Calculations on the band of the Al-N stretch of NH2 bonded to Al (mixed with the motion of the slab's own bonds; rock of NH2 bonded to Al; 4 modes per cell) at the reacting site before the step N-H* + Hf(NMe2)4 → N-Hf(NMe2)3* + HNMe2 on NH2/H-terminated AlN(10-10) (one NH2 on each surface Al, one H on each surface N) (0.9 nm² supercell) with rev-vdW-DF2 yield an intensity-weighted mean harmonic frequency of 708 cm⁻¹. Calculations on the recoil ejection of F from the surface of F-modified Ge(100) (6.3 F atoms/nm² added to the clean p(2×2) buckled-dimer surface) (one trajectory with 5.165 eV imparted along the outward normal to the topmost atom, F, held to the surface by 1 F-Ge bond, 1.28 nm² surface cell at 0 K) with r²SCAN molecular dynamics yield a peak retarding force on the recoiling fluorine atom of 3.55 eV/Å, an outward z-displacement of F at max. force of 0.53 Å, an ejection angle from the surface normal as the F clears the surface of 24 °, an in-plane kinetic energy of F on leaving the surface of 0.09 eV, an instantaneous kinetic energy of the substrate atoms as the F breaks clear of 0.18 eV and a greatest atomic displacement in the substrate at the instant the recoiling F escapes of 0.44 Å. Calculations on a Si vacancy with added 2 H near the interface of SiO2 on Si0.75Ge0.25(001) strained to Si (3.5 Å into the Si0.75Ge0.25 from interface 1) with DFT-HSE06 (remark: one site in one model) yield a total spin magnetic moment (q = -1) of 1 Bohr magnetons and a Hirshfeld spin on the main spin-bearing atom, Si, q = -1 of 0.23 Bohr magnetons. Calculations on a C atom (in C6H18HfN3; bonded to 3 H and N; C-N 1.47 Å; one of 5 alike) of the adsorbed product of the step Hf(NMe2)4 → Hf(NMe2)3* + NMe2* on adsorbate-free Mo(110) (at a coverage of 0.89/nm²) with r²SCAN ΔSCF on r²SCAN+rVV10 geometries (remark: not checked against measurements; the product may have lower forms) yield a core-level C 1s binding-energy shift (relative to C bonded to 3 H and N in gaseous Hf(NMe2)4, a mean over 8 such atoms, after adding the adsorbate-free surface's work function) of -0.64 eV, an initial-state part of the C 1s shift (relative to C bonded to 3 H and N in gaseous Hf(NMe2)4, a mean over 8 such atoms, after adding the adsorbate-free surface's work function) of 1.90 eV and a final-state (screening) part of the C 1s shift (relative to C bonded to 3 H and N in gaseous Hf(NMe2)4, a mean over 8 such atoms, after adding the adsorbate-free surface's work function) of -2.54 eV. With LDA on r²SCAN+rVV10 geometries, we obtain for a wurtzite Al0.67Sc0.33N(0001) capacitor with short-circuited Mo(110) electrodes (8 cation planes thick, ordered alloy with zigzag chains of the rarer cation, bcc Mo strained to fit the film, abrupt single-domain model, with Nb in place of the metal of the electrode's first plane at its top interface) (remark: not checked against measurements; such voltages were far off in lab checks, mostly with the wrong sign) an internal bias voltage at zero displacement field (top minus bottom electron barrier height) of -0.20 V. Calculations on an interstitial Pt atom in 4H-SiC (4H phase, charge q = 0) with DFT-HSE06 (remark: from a small supercell, whose images affect the defect strongly) yield a distance between Pt and its 3rd closest C neighbor of 2.17 Å, a k_stretch(Pt–C) for the 3rd nearest C of 9.2 eV/Å², a Pt–Si distance to the 2nd nearest Si atom of 2.23 Å, a k_stretch(Pt–Si) for the 2nd closest Si atom to Pt of 14.3 eV/Å², a distance between Pt and its 3rd closest Si neighbor of 2.27 Å and a k_stretch(Pt–Si) for the 3rd nearest Si of 11.9 eV/Å². Calculations on a Zn atom (bonded to 4 O at 1.88 to 2.13 Å; 3.4 Å from the defect's centre; 4.0 Å into the amorphous InGaZn4O7 from the interface) at N on O's site with added H (charge +5; spin moment 1 μB; 6.7 Å into the amorphous InGaZn4O7 from the interface) in a stack of a-Al2O3/a-InGaZn4O7 stack with PBEsol ΔSCF on HSE06 geometries (remark: atoms' shifts narrowly missed their lab check; one small model of the interface; the mean of any spin-split line; includes a wider rearrangement of the stack; an unsure alignment; atoms move off their sites) yield a Zn 2p CLS vs. mean BE inside defect-free a-InGaZn4O7 of 1.22 eV. With CCSD(T)//ωB97X-D3(BJ), we obtain for the gas-phase dissociative ionization e⁻ + PGMEA → CH3OCH2CHCH3⁺ (rearranged) + OAc + 2 e⁻ (parent molecule: 1-methoxy-2-propyl acetate) a minimum energy thermochemically required for the reaction at 0 K of 9.87 eV. Calculations on gaseous PdF(acac) (name: (acetylacetonato)fluoropalladium) with ωB97M-V//ωB97X-D3(BJ) yield a C 2p character of the orbital vacated on vertical ionization of 51 %, an O 2p character of the orbital vacated on vertical ionization of 35 %, a Pd 4d character of the orbital vacated on vertical ionization of 8 % and a root-mean-square radius of the orbital emptied on vertical ionisation of 1.9 Å. With r²SCAN molecular dynamics, we obtain for one impact of a neutral 25 eV Ar atom on clean (100) surface of MgO (incident along the normal, aimed at a point 0.1 Å from the middle of the widest gap between the top atoms, on a line that passes 1.40 Å from O at the top and 1.45 Å from Mg at the top, slab at 0 K, depths below the host's highest atom, negative above it) (remark: one trajectory, not a mean) a depth of the impinging particle after 1.2 fs of simulation time of -3.77 Å, a depth of the impinging particle after 7.1 fs of simulation time of -3.12 Å, a depth of the impinging particle after 13 fs of simulation time of -2.47 Å, a depth of the impinging particle after 19 fs of simulation time of -1.82 Å, a depth of the impinging particle after 25.5 fs of simulation time of -1.18 Å and a depth of the impinging particle after 28.6 fs of simulation time of -0.93 Å. With RPBE//rev-vdW-DF2, we obtain for the reaction tmeda* → CH3N(CH2)CH2CH2N(CH3)CH3* + H* on Al-terminated Ni2Al3(10-11) (tmeda: tetramethylethylenediamine) (remark: not checked against measurements) a reaction energy E_rxn, non-interacting separate adsorbates of -0.44 eV. With DFT-HSE06, we obtain for Hf on Si's site next to a vacancy of N in beta-Si3N4 in P63/m (in its lowest form at each charge) (remark: the supercell may bias an open shell's anisotropy; not checked against measurements) a (0/-1) charge transition level above the VBM at -1.5% hydrostatic volume change of 2.988 eV, a (0/-1) charge transition level above the VBM at +1.5% hydrostatic volume change of 2.883 eV, an ε(0/-1) − E_VBM at -2% biaxial (001) strain of 3.066 eV, an ε(0/-1) − E_VBM at +2% biaxial (001) strain of 2.792 eV, a CTL (0/-1) from the valence band edge at -1% strain, [100] uniaxial loading, most favourable orientation of 2.937 eV and a CTL (0/-1) from the valence band edge at +1% strain, [100] uniaxial loading, most favourable orientation of 2.854 eV. With PBE0-D4//rev-vdW-DF2, we obtain for the solid phase of Cr(C5H5)(CO)3H (molecular solid, space group: P21/c, formula units per primitive cell: 4) (remark: the same calculation in rev-vdW-DF2 missed its lab check on differences between like compounds) an electronic sublimation energy (no vibrational corrections) of 80.1 kJ/mol, an enthalpy change on sublimation at 298 K of 75.6 kJ/mol and a change in D4 dispersion energy on sublimation (static, gas minus crystal) of 80.0 kJ/mol. Calculations on a single Ru adatom at a square-microfacet (A-type) step on Ru(0001) with Si occupying every third site along its edge with transition-state theory on r²SCAN+rVV10 with PBEsol's prefactor (remark: this method missed its lab check on barriers; functionals disagree on its spin; the slab's magnetism may be an artefact; the added element's arrangement is assumed) yield an edge-diffusion jump rate per path along the base of the step at 25 °C of 1.5e-07 s⁻¹, an edge-diffusion jump rate per path along the base of the step at 100 °C of 0.0013 s⁻¹, an edge-diffusion jump rate per path along the base of the step at 250 °C of 42 s⁻¹ and an edge-diffusion jump rate per path along the base of the step at 400 °C of 13000 s⁻¹. With LAK, we obtain for Al on Hf's site in a stack of amorphous HfO2 between Ru(0001) electrodes (5.5 Å from the electrode's outer plane at interface 1, in the amorphous HfO2, at a site bonded to 8 O, 10.5×10¹³ per cm²) (remark: one site in one model; includes a wider rearrangement of the stack; far spins add noise; not checked against measurements) an E_f at the electrode Fermi level, relative to fcc Al and hcp Hf of 1.72 eV. With r²SCAN on r²SCAN+rVV10 geometries, we obtain for a free-standing (101) slab of polar orthorhombic (Pca21) ZrO2 with 6 cation layers (polarization along c, 1 OH⁻ adsorbed on the positive surface and 1 H⁺ on the negative surface per 37 Å² cell) (remark: not checked against measurements; the bare film is only metastable) a H2O adsorption energy per pair of charges placed on the faces, relative to the clean slab (negative if exothermic) of -2.834 eV.